Calculated properties

crystal  symmetry  functional  E_form [eV atom⁻¹]
Al2CuNi2  P3m1  MACE-MPA-0 (machine-learned potential)  -0.37
LiIn5Se8  F-43m  PET-OMAD-S (machine-learned potential)  -0.59